crystal  symmetry  system  theory  electronic density of states near the Fermi level (within about 0.4 eV) [states/eV per atom]
Ta3Nb4  I4/mmm  Zr substituting for Ta (site 1 of 2), 1 in 15  r2SCAN  1.359